Computed values

According to r²SCAN+rVV10, Rh₇V₃ (space group #12) has a volume of 13.4 Å³ per atom.
At the r²SCAN level, a neutral missing Rh atom (next to 8 Rh and 4 Ru) in Pd₂Rh₅Ru (space group #139) (32-atom cell) shows a mean outward shift of the defect site's first shell of neighbours of -0.056 Å and a largest shift of a host atom of 0.090 Å.
According to r²SCAN, the neutral H interstitial in FeO₄S (space group #62) (48-atom cell, from the pure elements) has a formation energy of 1.98 eV.
According to HSE, Pb5CdSe6 (space group C2/m) has a computed smallest direct gap of 1.253 eV.
At the GGA-PBEsol level, Sc substituting for V in YVO4 (space group I41/amd) (1 in 6) shows a substitution energy of 4.53 eV.
According to r²SCAN, CGe₃Si₅Sn₃ (space group #8) has a density of 4.526 g/cm³, a mean distance to the nearest neighbour of 2.308 Å, a lattice constant a of 14.80 Å, a lattice constant b of 3.945 Å, a lattice constant c of 9.510 Å and a β of the conventional cell of 106.3 °.
According to r²SCAN+rVV10, a sheet of Ca2HgI4 (space group R-3m) (1 layer) has a cleavage energy of 0.18 J/m².
According to GGA-PBEsol, Pd substituting for Ni in ZrNi3S3 (space group R-3) (1 in 12) (remark: doubtful: the cells may be in different spin or electronic states, so their differences needn't come from the stated change) has a density of states within about 0.4 eV of the Fermi level of 0.685 states/eV per atom, a net spin moment of the cell of 0.025 μB and a largest spin moment on one atom of 0.347 μB.